Computed values

yttrium-doped wurtzite GaN (16.7% of cation sites), film orientation (0001), +2% biaxial strain, Ga$_{40}$Y$_{8}$N$_{48}$ simulation cell, one quasi-random structure by r2SCAN+rVV10 (remark: not checked against measurements) => longitudinal bulk acoustic wave velocity along the c axis, open circuit 7.01 km s⁻¹
amorphous SiO$_{2}$ surface bearing 4.1 OH groups per nm², tricarbonyl(trimethylenemethane)ruthenium adsorbed on a full inhibitor layer of butyl(dimethylamino)dimethylsilane (bound by SiMe2(nBu)(NMe2) + H* → SiC6H15* + C2H7N; 2.1 per nm²), 1.45 nm² periodic slab model by rev-vdW-DF2//r2SCAN+rVV10 (remark: not checked against measurements; one patch of a glass that a learned potential made; the slab has a lower form) => adsorption energy for molecular (undissociated) adsorption, negative if favourable -0.39 eV
free-standing θ-Al$_{2}$O$_{3}$(001) slab (C2/m) with 6 cation layers, indexing cell 11.8 × 2.9 × 5.6 Å, surface cell 2×1, HF coverage per face: 3 per 34 Å² by r2SCAN+rVV10 (remark: not checked against measurements) => interlayer relaxation between cation layers 1 and 2 relative to the bulk (numbered from the surface, averaged over both faces) 0.1 %, interlayer relaxation between cation layers 2 and 3 relative to the bulk (numbered from the surface, averaged over both faces) 0.1 %, interlayer relaxation between cation layers 3 and 4 relative to the bulk (numbered from the surface, averaged over both faces) 0.0 %
low-density non-crystalline InGaZnO$_{4}$ (mass density 5.53 g/cm³), O atom (neighbours Ga at 1.83 Å (which has 4 O), Ga at 1.87 Å (3 O), Zn at 1.90 Å (4 O); 3.48 Å from the defect) at an O vacancy (charge 0; the missing O was bonded to 3 In and 1 Ga; nearest metals In at 1.5 Å, Ga at 1.8 Å, In at 2.6 Å, In at 2.7 Å and Ga at 3.2 Å) by HSE06 ΔSCF on r2SCAN geometries (remark: not checked against measurements; a learned potential made the glass; includes a lasting rearrangement of the glass) => E$_{B}$(O 1s) − ⟨E$_{B}$(O 1s, defect-free film)⟩ 0.00 eV